Calculated properties

Within r²SCAN, substitutional Ga on the Al site (next to 6 Al and 8 Ru) in Ru₃CuAl₄ in Pmmm (1 in 16) is found to have a density of states within about 0.4 eV of the Fermi level of 0.283 states/eV per atom.

Within vdW-DF, the (112̄0) facet of CaPtP in P6̄m2 (10.0 Å film) (remark: doubtful) is found to have a density of states within about 0.2 eV of the Fermi level of 0.403 states/eV per atom.

Within GGA-PBEsol, the (112̄0) facet of Sc₂SbTe in R3̄m (4.1 Å film) is found to have a work function of 3.7 eV.

Within vdW-DF-cx, TaMo₂S₆ in Cm (remark: doubtful: it includes the strain energy of another functional's geometry) is found to have an energy of formation of -1.2 eV/atom.